compound & symmetry & case & method & remark & result \\
\hline
La$_{2}$AgAuIn$_{2}$Ga$_{4}$ & C2 & (001) in-plane biaxial strain of +0.8% & DFT (PBEsol) & - & theoretical band gap 0.00 eV \\
ZrTiZn & I4mm & - & PET-MAD-S 1.6 (machine-learned potential) & - & lowest optical phonon at the zone centre (negative if imaginary) 159.4 cm⁻¹ \\
Fr$_{2}$CaZnI$_{6}$ & P$\bar{3}$m1 & - & DD-r²SCANH & - & theoretical band gap 4.29 eV \\
Sr$_{2}$Mg$_{3}$O$_{5}$ & Immm & [001] axis strained uniaxially by -0.8% & DFT (PBEsol) & without LO-TO splitting & highest zone-center phonon frequency 614 cm-1 \\
SnSi$_{7}$ & R3m & (0001) in-plane biaxial strain of -3% & HSE06 hybrid DFT & - & theoretical band gap 0.00 eV \\
TiV$_{3}$O$_{6}$ & R3 & - & SOGGA & - & theoretical band gap 0.00 eV \\
Y$_{3}$Cu$_{2}$PdIn$_{3}$ & P$\bar{6}$2m & - & TM & - & volume 20.8 Å³/atom \\
LuNbO$_{4}$ (lutetium niobate) & I4$_{1}$/amd & under 6 GPa & r2SCAN meta-GGA & - & theoretical smallest direct gap 4.483 eV \\
CaLaPdGa & F$\bar{4}$3m & - & r2SCAN meta-GGA & - & lowest optical phonon at the zone centre (negative if imaginary) 50.12 cm⁻¹ \\
Sn$_{2}$Pt$_{2}$S$_{4}$TeSe$_{3}$ & Cm & - & r²SCAN+D3(BJ) & - & mean distance from Te to its 3 nearest neighbours 2.712 Å; mean distance from Se to its 3 nearest neighbours 2.575 Å \\
BaZn$_{2}$AlSi & Fmm2 & - & r2SCAN meta-GGA & - & volume 21.5 Å³/atom \\
HfTiO & P3m1 & - & RPA@r²SCAN & - & formation energy -1.83 eV/atom \\